First-principles data

aqueous [Ta(C6H5O7)(OH)3]⁻, distorted octahedral, singlet, ligand bound by 1 alcohol O and 2 carboxyl O, protonated at carboxyl O; ligand, in any protonation state: citrate | ωB97M-V/SMD//B3LYP-D4 with no outer waters | IAO-derived charge on the tantalum atom: 1.99 e | intrinsic atomic orbital charge on the citrate ligand: -1.85 e | mean IAO charge of the hydroxo ligands: -0.38 e | highest IAO charge on any H atom: 0.420 e
aqueous [Ta(C5HF6O2)(OH)4] complex, distorted octahedral, singlet, ligand bound by 2 carbonyl O; ligand, in any protonation state: hexafluoroacetylacetonate | ωB97M-V/SMD//B3LYP-D4 with no outer waters | IAO-derived charge on the tantalum atom: 1.99 e | intrinsic atomic orbital charge on the hexafluoroacetylacetonate ligand: -0.52 e | mean IAO charge of the hydroxo ligands: -0.37 e | highest IAO charge on any H atom: 0.423 e
aqueous [Ta(C2H4NO2)(OH)4] complex, distorted octahedral, singlet, ligand bound by 1 O on N and 1 carbonyl O, protonated at amide N; ligand, in any protonation state: acetohydroxamate | ωB97M-V/SMD//B3LYP-D4 with no outer waters | IAO-derived charge on the tantalum atom: 1.98 e | intrinsic atomic orbital charge on the acetohydroxamate ligand: -0.34 e | mean IAO charge of the hydroxo ligands: -0.41 e | highest IAO charge on any H atom: 0.424 e
aqueous [Ta(C2O4)(OH)4]⁻ ion, distorted octahedral, singlet, ligand bound by 2 carboxyl O; ligand, in any protonation state: oxalate | ωB97M-V/SMD//B3LYP-D4 with no outer waters | IAO-derived charge on the tantalum atom: 1.99 e | intrinsic atomic orbital charge on the oxalate ligand: -1.39 e | mean IAO charge of the hydroxo ligands: -0.40 e | highest IAO charge on any H atom: 0.422 e
aqueous [Ta(O2)2(OH)(H2O)3] complex, distorted dodecahedral, singlet, ligand bound by 4 O; ligand, in any protonation state: peroxide | ωB97M-V/SMD//B3LYP-D4 with no outer waters | IAO-derived charge on the tantalum atom: 1.92 e | average IAO charge per O2 ligand: -1.03 e | IAO fragment charge of the hydroxido ligand: -0.46 e | average intrinsic atomic orbital (IAO) charge per coordinated water molecule: 0.20 e | highest IAO charge on any H atom: 0.443 e
aqueous [Ta(C6H6O7)(OH)3(H2O)], distorted octahedral, singlet, ligand bound by 1 alcohol O and 1 carboxyl O, protonated at carboxyl O ×2; ligand, in any protonation state: citrate | ωB97M-V/SMD//B3LYP-D4 with no outer waters | IAO-derived charge on the tantalum atom: 2.00 e | intrinsic atomic orbital charge on the citrate ligand: -1.08 e | mean IAO charge of the hydroxo ligands: -0.35 e | IAO-derived charge of the aquo ligand: 0.13 e | highest IAO charge on any H atom: 0.437 e
aqueous [Ta(CH4N2O)(OH)5], octahedral, singlet, ligand bound by 1 carbonyl O; ligand, in any protonation state: urea | ωB97M-V/SMD//B3LYP-D4 with no outer waters | IAO-derived charge on the tantalum atom: 1.98 e | intrinsic atomic orbital charge on the urea ligand: 0.21 e | mean IAO charge of the hydroxo ligands: -0.44 e | highest IAO charge on any H atom: 0.411 e
aqueous [Ta(H2NSO3)(OH)4(H2O)] complex, distorted octahedral, singlet, ligand bound by 1 sulfuryl O; ligand, in any protonation state: sulfamate | ωB97M-V/SMD//B3LYP-D4 with no outer waters | IAO-derived charge on the tantalum atom: 2.00 e | total IAO charge on coordinated H2NSO3: -0.67 e | mean IAO charge of the hydroxo ligands: -0.38 e | IAO-derived charge of the aquo ligand: 0.20 e | highest IAO charge on any H atom: 0.446 e
aqueous [TaO(C2HO4)(C2O4)(H2O)2] complex, pentagonal bipyramidal, singlet, ligand bound by 4 carboxyl O, protonated at carboxyl O; ligand, in any protonation state: oxalate | ωB97M-V/SMD//B3LYP-D4 with no outer waters | IAO-derived charge on the tantalum atom: 1.93 e | total IAO charge on coordinated C2HO4: -0.42 e | total IAO charge on coordinated C2O4: -1.23 e | average intrinsic atomic orbital (IAO) charge per coordinated water molecule: 0.20 e | net charge on the oxo O atom from IAO population analysis: -0.69 e | highest IAO charge on any H atom: 0.457 e
aqueous [Ta(C2H2O3)(OH)3(H2O)] complex, distorted octahedral, singlet, ligand bound by 1 alcohol O and 1 carboxyl O; ligand, in any protonation state: glycolate | ωB97M-V/SMD//B3LYP-D4 with no outer waters | IAO-derived charge on the tantalum atom: 1.99 e | intrinsic atomic orbital charge on the glycolate ligand: -1.07 e | mean IAO charge of the hydroxo ligands: -0.37 e | IAO-derived charge of the aquo ligand: 0.18 e | highest IAO charge on any H atom: 0.442 e
aqueous [Ta(C4H4O6)(OH)3(H2O)] complex, distorted octahedral, singlet, ligand bound by 1 alcohol O and 1 carboxyl O, protonated at alcohol O and carboxyl O; ligand, in any protonation state: L-tartrate | ωB97M-V/SMD//B3LYP-D4 with no outer waters | IAO-derived charge on the tantalum atom: 2.00 e | intrinsic atomic orbital charge on the L-tartrate ligand: -1.03 e | mean IAO charge of the hydroxo ligands: -0.37 e | IAO-derived charge of the aquo ligand: 0.13 e | highest IAO charge on any H atom: 0.436 e
aqueous [TaO(OH)4(H2O)]⁻ ion, S = 0 state in a distorted octahedral environment | ωB97M-V/SMD//B3LYP-D4 with no outer waters | IAO-derived charge on the tantalum atom: 1.88 e | IAO-derived charge of the aquo ligand: 0.10 e | mean IAO charge of the hydroxo ligands: -0.53 e | net charge on the oxo O atom from IAO population analysis: -0.88 e | highest IAO charge on any H atom: 0.424 e
aqueous [Ta(O2)2(OH)2(H2O)]⁻ ion, distorted pentagonal bipyramidal, singlet, ligand bound by 4 O; ligand, in any protonation state: peroxide | ωB97M-V/SMD//B3LYP-D4 with no outer waters | IAO-derived charge on the tantalum atom: 1.92 e | average IAO charge per O2 ligand: -1.09 e | mean IAO charge of the hydroxo ligands: -0.45 e | IAO-derived charge of the aquo ligand: 0.16 e | highest IAO charge on any H atom: 0.435 e